Nd3MgO (space group Pm-3m) / r2SCAN+rVV10 / formation energy per atom -1.3 eV atom⁻¹
magnesium orthotellurate (space group #148), temperature: 600 / Boltzmann equation in PET-MAD, on a structure that the potential relaxed and DFT didn't / average phonon thermal conductivity at 600 K from Boltzmann transport with an ML potential 3.97 W/mK / MLIP-BTE lattice thermal conductivity κL in the best-conducting direction at 600 K 4.09 W/mK / Boltzmann-transport lattice thermal conductivity κl along the poorest-conducting direction at 600 K from a machine-learned force field 3.73 W/mK / max-to-min anisotropy ratio of the phonon thermal conductivity at 600 K from BTE calculations with a machine-learned force field 1.10 / MLIP-BTE average κ_lat at 600 K with no isotope scattering 3.99 W/mK / mean ratio of phonon linewidth to phonon frequency at 600 K from the Boltzmann equation with MLIP force constants 3.90 %
MnCo3Ge2 (space group #164) / phonons alone in PBEsol, with the spins held in order, at 300 K / phonon contribution to the electrical resistivity at 300 K 15.99 μΩ-cm / phonon-limited electron mean free path at 300 K 10.6 nm
SrMg2Ga2N4 (space group #8) / r2SCANh / formation energy per atom -0.8 eV atom⁻¹